compound & symmetry & system & theory & remark & result \\
\hline
ordered Hf$_{0.5}$Zr$_{0.5}$O$_2$ & Pc & complex formed by Hf-site Sc and O-site N, polar orthorhombic phase, Hf and Zr in alternate (001) planes, charge 0, at a 3-fold site of O, C1 symmetry, local vibrational mode: the only one, mainly a stretch of O-N & r2SCAN & its lab check passed, but had no case like this; may lie within the host's longitudinal optical band & harmonic vibrational wavenumber 800 cm⁻¹ \\
bare Rh(111) & - & surface Rh atom (bonded to 9 Rh, and to C and Co of the adsorbate; 0.2 Å above the adsorbate-free surface's top heavy atom; one of 2 alike) beside intact adsorbed CoCp2, coverage 1.01 per nm² & r2SCAN on r2SCAN+rVV10 geometries & partly dissociated, with a bond stretched by over 18%; includes a rearrangement of the slab & ground-state partial charge on Rh from Bader analysis 0.00 e; final-state Bader charge of Rh, including the core-hole charge -0.12 e; local spin magnetic moment on Rh in the ground state -0.12 Bohr magnetons; Rh local spin moment in the core-ionized state -0.05 Bohr magnetons; difference between the highest and lowest initial-state Rh 3d5/2 shifts of like atoms 0.09 eV \\
monoclinic HfO$_2$ & P2$_1$/c & O-site Te, charge -1, spin 1/2, on the O site with 3 Hf at a mean 2.08 Å, about C1 symmetry, nucleus: Hf with 6 O at 2.10 to 2.24 Å and 1 Te at 2.58 Å, with the most spin & r2SCAN on HSE06 geometries & hardly checked against measurements for such a metal; the orbital term is left out, and may be large; the isotropic part lacks core polarization & ¹⁷⁷Hf isotropic hyperfine parameter a$_{iso}$ -25.1 MHz; ¹⁷⁷Hf dipolar HFC A$_{dip}$ (A∥ = A$_{iso}$ + 2A_dip) -5.49 MHz \\
hydroxylated α-Al2O3(0001), with 5.1 terminal OH and 5.1 bridging OH per nm² & - & recoil ejection of OH from the surface, entire OH fragment knocked perpendicularly away from the surface, initially held by 1 O–Al bond with its O atom 0.61 Å lower than the highest atom, lateral cell area 1.37 nm², 0 K & HSE06 on r2SCAN geometries & not checked against measurements & rigid separation energy of neutral OH from the surface (no atoms relaxed) 5.84 eV \\
CH$_3$O coadsorbed with acac on Mo(110) (acac preadsorbed at 2.3 nm⁻²) & - & 1.75 nm² cell, acac: acetylacetonate & optB88-vdW//rev-vdW-DF2 & the same calculation in rev-vdW-DF2 missed its lab check on clean surfaces; the layer has a lower arrangement that the search missed & ΔE$_{form}$ with CH$_4$, H$_2$O and H$_2$ gases as the energy reference -0.32 eV \\
amorphous In-Ga-Zn oxide (In:Ga:Zn = 3:2:1) & - & In atom (bonded to 6 O; 2.42 Å from the defect) at an O vacancy (charge +2; the missing O was bonded to 3 In; nearest metals In at 2.0 Å, In at 2.3 Å, In at 2.4 Å, Ga at 3.1 Å and Ga at 3.4 Å) & LAK on r2SCAN geometries & such values missed their lab check, which had only other elements; a learned potential made the glass & QCC C_Q for In-115 97 MHz \\
a-Si$_3$N$_4$ with 4.3 NH$_2$/nm² and 4.3 NH/nm² & - & etch step (*N)3SiF + HF(g) + HF(g) → (*N)2SiF2 + *NH + HF(g) (HF breaking the Si-N back bond, with a second HF as the proton's relay), site: Si, initial bonds: F 1.61 Å, N 1.74 Å, N 1.74 Å, N 1.75 Å, bond broken: 1.74 Å, cell area: 1.16 nm² & r2SCAN+rVV10 & not checked against measurements; a proton is already shared or passed in the adsorbed state; one patch of a glass that a learned potential made; one site of one small amorphous model; the surface is metastable, as it has a lower form & total adsorption energy of the two co-adsorbed reactants (negative for exothermic adsorption) -1.83 eV \\
a Si dangling bond (backed by two O and one Ge) near the interface of SiO2 on Ge(001) & - & 1.1 Å into the amorphous SiO2 from interface 2, total charge 0, reaction: Si• + NH3 → Si-NH2 + H & RPBE & one path at one site in one model; the bonds that change differ from those named; the released atom ends up bonded, not free; the products have a lower arrangement; not checked against measurements & reverse barrier 0.19 eV \\
orthorhombic Ni$_2$Si & Pnma & Pt diffusion by exchange with a vacancy, substitutional on the Ni site, paired with a Ni vacancy, b < a < c setting & r2SCAN & - & Bader charge of Pt in the lowest-energy configuration -1.14 e; Pt magnetic moment in the lowest-energy configuration 0 Bohr magnetons; defect-induced volume change upon relaxation, lowest-energy state 2.4 Å³; nearest platinum-silicon separation in the lowest-energy state 2.38 Å; nearest platinum-nickel separation in the lowest-energy state 2.62 Å \\
pristine TiN(100) & - & ordered monolayer of the sulfonic acid C6H6O3S (R-SO3H → RSO3* + ½ H2, R = phenyl) & BEEF-vdW on rev-vdW-DF2 geometries & this kind of calculation missed its lab check & energetically most favorable coverage on a per-molecule basis (out of 3.2, 3.74 and 4.48) 3.20 molecules/nm² \\
adsorbate-free Ru(0001) & - & C atom (bonded to H and 2 C, and to 3 Ru of the surface) of intact adsorbed HfCp2Me2, areal coverage of 0.99 per square nanometer & r2SCAN+rVV10 & partly dissociated, with a bond stretched by over 18% & length of the C–H bond 1.17 Å; C–C bond length 1.46 Å; shortest C–Ru_surf bond distance 2.20 Å; maximum bond length r$_{max}$(C–Ru_surf) 2.50 Å; height h above the top non-H atom of the adsorbate-free slab 1.8 Å \\
bare θ-TaN(0001), ending in Ta & - & ordered monolayer of the phosphonic acid C4H11O3P (R-PO(OH)2 → RPO3H* + ½ H2, R = butyl), molecules packed at 3.84 per nm², 2 to a cell & rev-vdW-DF2 & a head's P has sunk onto the metal, so it's no plain phosphonate; a proton has passed between the heads, so the equation gives their average form & count of tail torsion angles in the gauche state 0 per cell; average number of bonds to the surface 3 per molecule; avg. bond length, adsorbate O to substrate Ta 2.12 Å \\
amorphous In-Ga-Zn oxide (In:Ga:Zn = 2:1:1) & - & O atom (bonded to 2 In, 1 Ga and 1 Zn; 2.77 Å from the defect) at an O vacancy with one H 2.1 Å away (charge -1; as H on metal; the missing O was bonded to 2 Ga and 1 Zn; the metals nearest to the vacant site are Ga at 1.6 Å, Zn at 1.9 Å, Ga at 1.9 Å, Ga at 2.7 Å and Zn at 3.4 Å) & LAK on r2SCAN geometries & such values missed their lab check; a learned potential made the glass; it may ionize in a larger cell; metals trap two of the electrons, and in HSE06 such forms are almost never as stable as charge +1 & NQCC C_Q for ¹⁷O 3.12 MHz \\
amorphous oxide of In and Ga in the atomic ratio 2:1 & - & O atom (bonded to 2 In and 1 Ga at 1.79 to 2.13 Å), quenched sample no. 3, free of defects & r2SCAN & such values missed their lab check; a learned potential made the glass & NQCC C_Q for ¹⁷O 5.09 MHz; η (EFG) 0.74 \\
hydroxylated α-cristobalite SiO$_2$(101) (4.9 OH/nm², single silanols) & - & etch step (*NH)2(*O)SiF + CH3F(g) → (*NH)2SiF2 + *OCH3 (CH3F breaking the Si-O back bond; NH in place of two of the site's O neighbours), cell area 1.63 nm² & r2SCAN+rVV10 & - & vacuum-referenced highest occupied eigenvalue of the slab prior to the step -7.32 eV; vacuum-referenced lowest unoccupied eigenvalue of the slab prior to the step -1.47 eV; highest occupied energy level of the slab relative to vacuum after the reaction step and removal of any gaseous product -7.27 eV; E$_{LUMO}$ of the reacted slab (E$_{vac}$ = 0, any gas product removed) -1.39 eV \\
interface-adjacent O interstitial in the Al$_2$O$_3$/Al$_{0.25}$Ga$_{0.75}$N(0001) heterostructure & - & 0.5 Å into the Al0.25Ga0.75N from interface 1, the Ga face, (0001), of Al0.25Ga0.75N against Al2O3, bonded to 1 Al + 3 Ga at charge +2, bonded to 1 Al + 2 Ga at charge -2 & HSE06 & one site in one model & total spin moment in charge state 0 0.00 Bohr magnetons; shortest interatomic distance from the O atom to a bonded neighbour, N, charge state 0 1.462 Å; net atomic charge on the O atom from IAO population analysis, charge state 0 -0.52 e \\
hydroxyl-covered wurtzite-type ZnO(0001) bearing 5.6 bridge-bonded OH groups per square nanometer & - & C atom (in C2H5OZn; bonded to 2 H, O and C) of the adsorbed product of the step O-ZnEt* + H2O2 → O-Zn(OEt)* + H2O (earlier: ZnEt2 binds at O-H and loses Et as C2H6), areal coverage of 0.92 per square nanometer & HSE06 ΔSCF on r2SCAN+rVV10 geometries & its lab check passed, but had no case like this; the slab has an unscreened polarization field; the slab's own field lowers the top's lines by roughly 0.2 eV against the substrate's; the product may have lower forms & C 1s BE (vs. E$_{vac}$ of the adsorbate-free surface, one-point calibration to experiment) 289.37 eV \\
uncharged aqueous species [Te(C$_4$H$_4$O$_6$)(OH)$_2$] & - & seesaw, singlet, ligand bound by 1 alcohol O and 1 carboxyl O, protonated at alcohol O and carboxyl O; ligand, in any protonation state: L-tartrate & ωB97M-V/SMD//B3LYP-D4 with no outer waters & - & Wiberg index of the Te–O_alc bond to the ligand 0.70; Wiberg bond order of the Te–O(carboxyl) bond 0.38; lowest Te–hydroxide bond order (Wiberg) 0.71; highest WBI among the Te–OH bonds 0.74 \\
monoclinic ZrO2 & P21/c & Cl on O's site next to Nb on Zr's site, charge +1, spin 1/2, on the O site with 3 Zr at a mean 2.09 Å, about C1 symmetry, nucleus: Nb with 6 O at 2.03 to 2.20 Å and 1 Cl at 2.37 Å, part of the defect and with the most spin & PBEsol on HSE06 geometries & - & Voronoi atomic spin population ρ 0.629 electrons \\
clean AlN(10$\bar{1}$0) & - & band of the antisymmetric Al-N stretch of N bonded to three Al and Hf (the 2nd highest in wavenumber of 3 such; one mode per cell) at the reacting site after the step Hf(NMe2)4 → Hf(NMe2)3* + NMe2*, 0.9 nm² surface cell & PBEsol & the product may have lower forms & ω$_{harm}$ 698 cm⁻¹ \\
reaction 2 NiCp(NO)(g) + 5 [Al(CH3)2Cl]2(g) + 25/2 H2(g) → Ni2Al3(s) + 2 AlCp(g) + 5 Al(CH3)Cl2(g) + 15 CH4(g) + 2 NH3(g) + 2 H2O(g) & - & - & CCSD(T) with measured sublimation enthalpies and rev-vdW-DF2's formation energy of the solid & - & enthalpy of reaction at 298 K -9.21 eV \\
gas-phase oxidative addition Ru(C2H5)Cp(CO) + PH3 → RuH(C2H5)(PH2)Cp(CO) & - & - & transition-state theory with Eckart tunneling on PW6B95-D3(BJ)//ωB97X-D3(BJ) & the same calculation in ωB97M-V missed its lab check on rates; overstated, as the saddle lies below the reactants; may be far slower at low pressure & log10(k$_∞$/cm³ molecule⁻¹ s⁻¹) at 100 °C -14.5; log10(k$_∞$/cm³ molecule⁻¹ s⁻¹) at 200 °C -14.3; log10(k$_∞$/cm³ molecule⁻¹ s⁻¹) at 300 °C -14.2; log10(k$_∞$/cm³ molecule⁻¹ s⁻¹) at 400 °C -14.0 \\
GaAs(110) clean surface & - & reaction NH3 → NH2* + H* (dissociative adsorption), 1.35 nm² supercell & RPBE//r2SCAN+rVV10 & r2SCAN+rVV10 missed its lab check on barriers & E$_a$ from the adsorbed state 2.01 eV; apparent barrier referenced to separated reactants 1.30 eV; reverse barrier 0.48 eV \\
an extra Rh atom in amorphous Nb2O5 & - & charge 0, mean over cells & DD-PBE0 on r2SCAN geometries & not checked against measurements; a learned potential made the glass & barrier to diffuse 10 Å from its lowest-energy site 1.27 eV \\
(01$\bar{1}$2) GaF$_3$ with one additional GaF$_3$ unit & - & reaction Ga(NH3)2* + 3 F* → GaF3(NH3)2(g) at the added Ga atom (originally bonded to 6 F), 2.01 nm² supercell & RPBE//r2SCAN+rVV10 & not checked against measurements; a state may be metastable & etch product desorption energy 1.60 eV \\
oxidative attack of aqueous HO$_2$⁻ on the Ge–Si bond of the Ge(OH)F$_2$–SiH$_3$ cluster model of SiGe & - & stepwise oxidation mechanism, 3 additional explicit waters, etchant concentration 1 mol/L & LC-ωPBE-D3(BJ)/SMD//B3LYP-D4 & this method missed its lab check; no saddle was found, so a constrained structure stands in for it & Gibbs energy of the second transition state relative to the separated reactants (Si-O forms, Ge-Si breaks and Ge-O breaks, 25 °C) 11.5 kJ/mol \\
wurtzite GaN & P6$_3$mc & complex formed by Ga-site Fe and N-site As, charge +2, spin 5/2, about Cs symmetry, nucleus: Ga with 4 N at 1.93 to 1.96 Å, 3.27 Å from the atom with the most spin, mean of 4 alike & r2SCAN on HSE06 geometries & a state with opposed spins is lower; not HSE06's ground state; not a gapped ground state in this method; the isotropic part lacks core polarization; in a test radical the isotropic part was over 25% off the all-electron value & Fermi contact term for ⁶⁹Ga 9.84 MHz; axial hyperfine coupling constant b of ⁶⁹Ga (with A∥ = a + 2b) 1.34 MHz \\
cubic CdTe & F$\bar{4}$3m & Na on Cd's site at the Cd core of the Frank partial of interstitial type, b = 1/3⟨111⟩, line direction ⟨110⟩, stacking fault on (111), lowest-energy core structure found, one defect per 18.5 Å of dislocation line & r2SCAN & - & Na nearest-neighbour distance at the dislocation core (q = +1) 3.05 Å; net atomic charge of Na at the dislocation core from Löwdin population analysis, charge state +1 0.66 e; core-centre distance of the minimum-energy site, charge +1 0.9 Å; excess Voronoi volume, in the undecorated dislocation core, of the lowest-energy site for defect charge +1 -5.1 % \\
amorphous oxide of In and Zn in the atomic ratio 1:3 & - & Zn atom (bonded to 4 O; 3.62 Å from the defect) at an O vacancy (charge +2; the missing O was bonded to 4 Zn; nearest metals Zn at 1.5 Å, Zn at 1.9 Å, Zn at 2.8 Å, Zn at 2.9 Å and Zn at 3.0 Å) & LAK on r2SCAN geometries & such values missed their lab check; a learned potential made the glass; includes a lasting rearrangement of the glass & ⁶⁷Zn NMR quadrupolar coupling parameter C_Q -8.1 MHz \\
amorphous InGaZnO_x (In/Ga/Zn molar ratio 2/1/3) & - & O atom (neighbours Ga at 1.85 Å (which has 4 O), In at 2.19 Å (6 O), In at 2.24 Å (6 O), In at 2.39 Å (6 O)), melt-quench model no. 1, without defects, 1 eV smearing, energy calibration from the experimental ZnO peak position & LAK with a full core hole on r2SCAN geometries & such values missed their lab check; a learned potential made the glass & O K-edge absorption onset at a cross section of 0.25 Mb 532.23 eV; spectral centroid E$_c$ of the oxygen K-edge absorption in the range 528 to 548 eV 538.18 eV; O K-edge XANES peak energy (peak 1 of 2) 534.0 eV; O K-edge absorption peak energy (2nd of 2 peaks) 537.6 eV \\
a (101) superlattice of rutile TiO2 and GeO2 & - & 1 and 3 cation planes in turn, stress-free, space group P21/c, the ideal rutile cell's axes & LDA & the same calculation in r2SCAN+rVV10 missed its lab check; undoped rutile TiO2 comes out much too soft & frequency of the a-polarised soft phonon 63 cm⁻¹; frequency of the b-polarised soft phonon 60 cm⁻¹; wavenumber of the soft transverse optical phonon polarised along c 63 cm⁻¹; proportion of the ionic dielectric response along a arising from the soft phonon 0.78; ratio of the soft-mode dielectric strength to the ionic permittivity along b 0.84; c-axis soft-mode contribution normalized to the c-axis ionic dielectric constant 0.54 \\
O$_2$CH⁺ (rearranged structure) + SnCl$_3$⁻ ion-pair channel of electron collisions with SnCl$_3$(O$_2$CH) in the gas phase & - & - & CCSD(T)//ωB97X-D3(BJ) & not checked against measurements & thermochemical reaction threshold ΔE(0 K) 7.13 eV \\